Computed values

AsBi4Ga2In3 (space group Imm2)
functional: SCAN+rVV10
N(E) within ~0.2 eV of EF: 0.118 states/eV per atom

Mo5V3 (space group P4/mmm)
functional: r2SCAN+rVV10+SOC
N(E) within ~0.2 eV of EF: 0.555 states/eV per atom

Pb4PdPt (space group P4/mmm)
functional: HISS
N(E) within ~0.2 eV of EF: 0.385 states/eV per atom

Al5Ru (space group Pmmm)
functional: r2SCAN
N(E) within ~0.2 eV of EF: 0.380 states/eV per atom

Bi2Cd4O (space group I4/mmm)
functional: r2SCAN
N(E) within ~0.2 eV of EF: 0.258 states/eV per atom

Cu2In4Ni (space group R-3m), +1% biaxial strain in the (0001) plane
functional: AM05
N(E) within ~0.2 eV of EF: 0.432 states/eV per atom
strain energy Es: 0.905 meV/atom
average of the two in-plane principal stresses (tension taken as positive): 0.912 GPa

SrLaAg2Ga2 (space group P-3m1), +2.4% uniaxial strain along [11-20], other dimensions held
functional: MS-B86bl
N(E) within ~0.2 eV of EF: 0.876 states/eV per atom
strain energy Es: 10.02 meV/atom
uniaxial stress σ (positive in tension): 2.517 GPa

GeIrNi (space group P4/nmm)
functional: LDA
N(E) within ~0.2 eV of EF: 0.906 states/eV per atom